DFT results

## gas-phase reaction InH2(iBu) → InH2 + iBu
ωB97M(2)//PBE0-D3(BJ) results
remark: not checked against measurements
bond dissociation enthalpy at 298 K: 260.8 kJ mol⁻¹

## substitutional I on one Si site 0.4 Å below the Si-terminated NbSi2(10-12) surface, I displaced from the lattice site after relaxation
r²SCAN+rVV10 on rescaled rev-vdW-DF2 geometries results
remark: the same calculation in rev-vdW-DF2 missed its lab check on pure metals
substitution energy of I for Si (I referenced to gas-phase HI minus ½ H2, Si to solid Si): -1.39 eV
segregation energy E_seg with respect to the same type of site at a depth of 4.1 Å (negative if this site is favoured): -4.67 eV

## solution-phase reaction HF + GeH(OH)2(SiH3) → GeHF(OH)2 + SiH4 (solvent: water), 1 M undissociated species in pure water, implicit solvent only
ωB97M-V/SMD//B3LYP-D4 results
remark: checked against only a few measurements; the continuum hydrates HF too weakly
Δ_rG(25 °C): -70.3 kJ mol⁻¹
electronic reaction energy: -62.1 kJ mol⁻¹

## gaseous ZrF4(OH2), name: aquatetrafluorozirconium
PBE0-D3(BJ)//ωB97X-D3(BJ) results
remark: not checked against measurements
VIE: 13.19 eV
vertical electron affinity: 0.20 eV
EA_ad (anion is a loosely bound fragment complex): 0.37 eV
vertical photodetachment energy of the anion (loosely associated fragments): 2.40 eV

## wurtzite Al0.75Sc0.25N containing 8.33 at.% yttrium relative to total cations, (0001) film biaxially strained by 0%, one Al32Sc12Y4N48 SQS, P reversal in 48 f.u., lowest path found, path unconstrained
GGA-PBEsol results
remark: not checked against measurements
polarization reversal barrier: 62.0 meV per formula unit

## neutral Be atom interacting with a neutral Pb atom in vacuum, lowest potential curve found, separated-atom asymptote set to zero
scalar-relativistic CCSD(T) results
remark: not checked against measurements; lacks spin-orbit coupling, which matters here
interatomic potential at 0.8 Å: 126.8 eV
interatomic potential at 0.9 Å: 80.79 eV
interatomic potential at 1 Å: 53.01 eV
interatomic potential at 1.1 Å: 35.50 eV
interatomic potential at 1.2 Å: 24.17 eV
interatomic potential at 1.3 Å: 16.61 eV

## gas-phase dissociative ionization e⁻ + PtMe2(cod) → PtMe(cod) + CH3⁺ + 2 e⁻, cod: 1,5-cyclooctadiene
ωB97M-V//ωB97X-D3(BJ) results
remark: not checked against measurements
thermochemical threshold at 0 K: 12.78 eV

## HfO2/nitrided SiO2 on Si(001), Si atom (bonded to 4 O at 1.60 to 1.64 Å; 2.4 Å into the amorphous SiO2 from the SiO2/HfO2 interface nearest the channel's lower face) in a stack
r²SCAN ΔSCF on HSE06 geometries results
remark: atoms' shifts narrowly missed their lab check; one small model of the interface; the frozen core made Si's shifts 12% too large in test molecules; includes this model's interface dipole
Si 2p XPS peak shift towards higher binding energy from the average position inside the elemental silicon: 3.50 eV

## Cl substituting for O in a TiN(001)/monoclinic HfO2(010)/TiN(001) stack carrying 7.5 extra O atoms per nm², in monoclinic HfO2, 9.6 Å from the outermost electrode layer at interface 1, site with 3 Hf nearest neighbours, areal density 9.4×10¹³ cm⁻²
LAK results
remark: one site in one model
equilibrium defect charge state at the electrode's Fermi level: 1 e
electron transfer to the electrode from the defect (QTAIM/Bader), number of electrons: 0.36
net atomic charge of Cl from Bader analysis: -0.71 e

## amorphous SiO2 of ordinary density, built by bond switching, one Ar atom, at one cell's lowest site, centred 3.12 Å from the nearest atom of the undisturbed glass, closest contact Ar to O 3.16 Å
r²SCAN+rVV10 results
remark: not checked against measurements; the glass is a bond-switching model
incorporation energy E_inc (free-gas reference, negative means bound): -0.26 eV
ΔZPE of dissolution: 0.01 eV

## gas-phase reaction BH2(OMe) → BH2 + OMe
PBE0-D3(BJ) results
r(B-O), leaving ligand, reactant geometry: 1.339 angstrom
sum of Wiberg-Mayer bond orders to the leaving ligand: 1.30
relaxed bond force constant k_relaxed for the bond that dissociates: 708 N/m
Q_Bader(L), L = leaving ligand, reactant geometry: -0.77 e
electronic dissociation energy to unrelaxed fragments: 601 kJ mol⁻¹

## unsupported 7-cation-layer HfO2 (001) slab cleaved from the tetragonal P42/nmc phase, indexed with a = 3.6 Å, b = 3.6 Å, c = 5.2 Å, no adsorbates
one-shot HSE06 on r²SCAN+rVV10 orbitals and geometries results
remark: not checked against measurements; the k-mesh can miss a band edge
EA (bulk band edge, mean of both faces): 2.70 eV

## amorphous In-Ga-Zn-O (In:Ga:Zn = 1:3:6), O atom (bonded to 1 In and 3 Zn; to 1 In and 2 Zn without the defect; 3.38 Å from the defect) at interstitial H (charge +1; as a hydroxyl; nearest metals Zn at 2.5 Å, Zn at 2.7 Å, In at 2.7 Å, Zn at 2.7 Å and Ga at 2.8 Å)
LAK on r²SCAN geometries results
remark: such values missed their lab check; a learned potential made the glass; includes a lasting rearrangement of the glass
C_Q(¹⁷O): 2.14 MHz

## amorphous oxide of In and Ga in the atomic ratio 1:1, Ga atom (bonded to 4 O; 3.84 Å from the defect) at interstitial H (charge -1; as H on metal; nearest metals In at 1.9 Å, In at 2.3 Å, In at 2.7 Å, In at 3.2 Å and Ga at 3.4 Å)
r²SCAN results
remark: not checked against measurements; a learned potential made the glass; usually not the lowest form at this charge; without the cell's charged background, about 0.2 eV higher per unit of positive charge; with the core hole its sign may differ
ΔE_B(Ga 1s, initial state) with respect to the pristine-film Ga average: 0.54 eV
initial-state Ga 1s core-level shift (CLS) from the same atom's binding energy in the pristine structure: -0.02 eV

## Ag at the Σ9 (114)[1-10] symmetric tilt boundary in body-centred cubic Mo, 1.19 solute atoms/nm²
r²SCAN results
remark: this method missed its lab check
energy change on moving the solute from its most stable bulk Mo site to the most stable segregation site (negative if bound): -1.36 eV

## clean α-Al2O3(0001) surface, etch step PF3(g) → F (on 1 Al) + PF2 (on 1 Al and 1 O) (PF3 breaking its P-F bond), periodic slab with a lateral area of 1.37 nm²
transition-state theory on HSE06-D3(BJ)//r²SCAN+rVV10 results
remark: not checked against measurements
base-10 logarithm of the reaction rate in s⁻¹ per unoccupied site, starting from the gaseous reactant at 1 Torr and 250 °C: 3.5
base-10 logarithm of the reaction rate in s⁻¹ per unoccupied site, starting from the gaseous reactant at 1 Torr and 600 °C: 2.5
decadic logarithm of the barrier-crossing rate constant in s⁻¹ from the adsorbed state at 25 °C: 4.8
decadic logarithm of the barrier-crossing rate constant in s⁻¹ from the adsorbed state at 250 °C: 7.8
decadic logarithm of the barrier-crossing rate constant in s⁻¹ from the adsorbed state at 600 °C: 9.4